Computed values

formula & space group & system & functional & remark & result \\
\hline
hexagonal MoN$_{2}$Ta & P-6m2 & - & optB88-vdW & - & density of states within about 0.2 eV of the Fermi level 0.482 states/eV per atom; mean Fermi velocity 4.549 10⁵ m/s \\
LuGa2Al2 & I4/mmm & +1% biaxial strain in the (001) plane & AM05 & - & density of states within about 0.2 eV of the Fermi level 0.419 states/eV per atom \\
WZn6 & Fm-3m & - & r²SCAN & - & density of states within about 0.2 eV of the Fermi level 0.472 states/eV per atom; shear modulus (Hill average) 54.04 GPa; Young's modulus (Hill average) 139.9 GPa; elastic constant C11 153.9 GPa; elastic constant C12 93.02 GPa; elastic constant C44 79.33 GPa \\
rhombohedral AlTiW$_{6}$ & R-3m & - & GGA-PBEsol & - & density of states within about 0.2 eV of the Fermi level 0.743 states/eV per atom; shear modulus (Hill average) 93.32 GPa; Young's modulus (Hill average) 250.2 GPa; elastic constant C11 403.4 GPa; elastic constant C12 205.5 GPa; elastic constant C13 177.2 GPa \\
trigonal STaTe$_{3}$Zr & P3m1 & biaxially strained by +3% in the (0001) plane & r2SCAN+rVV10 & - & density of states within about 0.2 eV of the Fermi level 0.644 states/eV per atom \\
tetragonal Fe$_{5}$GeSi$_{2}$ & I4/mmm & - & r²SCAN & - & density of states within about 0.2 eV of the Fermi level 0.410 states/eV per atom; spin polarisation near the Fermi level 94.28 %; largest spin moment on one atom 2.806 μB \\
orthorhombic La$_{2}$LiMgRu$_{2}$Si$_{4}$ & C222 & biaxially strained by +1.5% in the (001) plane & vdW-DF2 & - & density of states within about 0.2 eV of the Fermi level 0.863 states/eV per atom; energy relative to the unstrained cell 3.555 meV/atom; mean in-plane stress, positive in tension 1.905 GPa \\
orthorhombic FeMn$_{3}$Nb$_{4}$ & Pmmm & biaxially strained by +0.8% in the (010) plane & GGA-PBEsol & - & density of states within about 0.2 eV of the Fermi level 0.638 states/eV per atom; spin polarisation near the Fermi level 43.01 %; largest spin moment on one atom 0.839 μB; energy relative to the unstrained cell 1.601 meV/atom; mean in-plane stress, positive in tension 2.549 GPa \\
hexagonal AuScSn & P-62m & - & HSE & - & density of states within about 0.2 eV of the Fermi level 0.283 states/eV per atom \\
rhombohedral Ge$_{3}$Te$_{4}$ & R-3m & - & rSCAN & doubtful & density of states within about 0.2 eV of the Fermi level 0.496 states/eV per atom \\
rhombohedral In$_{2}$S$_{4}$Sc & R-3m & - & r2SCAN+D3(BJ) & - & density of states within about 0.2 eV of the Fermi level 0.455 states/eV per atom \\
tetragonal InLa$_{2}$O$_{2}$ & I4/mmm & ε$_{biax}$ = +1.6% in the (001) plane, all other strains zero & r2SCAN+SOC & doubtful: the average over energy may be far from the value at the Fermi level itself, and can even change the other way & density of states within about 0.2 eV of the Fermi level 0.893 states/eV per atom \\
tetragonal AlLu$_{4}$Mg$_{3}$ & P4/mmm & - & LDA & - & density of states within about 0.2 eV of the Fermi level 0.865 states/eV per atom \\
rhombohedral Cr$_{3}$Ge$_{2}$W$_{3}$ & R32 & - & r²SCAN & - & density of states within about 0.2 eV of the Fermi level 0.619 states/eV per atom \\
ZrNiSi3 & Cmmm & at 3 GPa & HSE & - & density of states within about 0.2 eV of the Fermi level 0.163 states/eV per atom \\
PtPd3Ni4 & I4/mmm & - & vdW-DF-cx & - & density of states within about 0.2 eV of the Fermi level 1.597 states/eV per atom; spin polarisation near the Fermi level -69.75 %; largest spin moment on one atom 0.758 μB \\
orthorhombic CrTiV$_{2}$ & Immm & - & SG4 & - & density of states within about 0.2 eV of the Fermi level 1.315 states/eV per atom; mean Fermi velocity 2.986 10⁵ m/s \\
trigonal GePtS$_{2}$Te$_{2}$ & P-3m1 & in the GeSnS$_{2}$Te$_{2}$ lattice & r2SCAN+rVV10 & - & density of states within about 0.2 eV of the Fermi level 0.298 states/eV per atom \\
tetragonal Fe$_{2}$PtRh$_{5}$ & I4/mmm & biaxially strained by -1.5% in the (001) plane & OFR2 & - & density of states within about 0.2 eV of the Fermi level 0.865 states/eV per atom; spin polarisation near the Fermi level 13.07 %; largest spin moment on one atom 3.126 μB \\
trigonal Ag$_{2}$O$_{2}$Sr & P-3m1 & - & LDA & - & density of states within about 0.2 eV of the Fermi level 0.465 states/eV per atom \\
V4N & Pm-3m & - & MVS & - & density of states within about 0.2 eV of the Fermi level 1.167 states/eV per atom \\
trigonal NbTa$_{5}$ & P-3m1 & uniaxially strained by +0.75% along [0001] & vdW-DF3-opt1 & - & density of states within about 0.2 eV of the Fermi level 1.326 states/eV per atom \\
orthorhombic C$_{3}$GeSi & Imm2 & at a pressure of 2.5 GPa & r²SCAN & - & density of states within about 0.2 eV of the Fermi level 0.066 states/eV per atom \\
tetragonal Ag$_{2}$NiW$_{3}$ & P4/mmm & - & r²SCAN & - & density of states within about 0.2 eV of the Fermi level 0.775 states/eV per atom; shear modulus (Hill average) 64.00 GPa; Young's modulus (Hill average) 175.3 GPa; elastic constant C11 446.6 GPa; elastic constant C12 114.7 GPa; elastic constant C13 154.0 GPa \\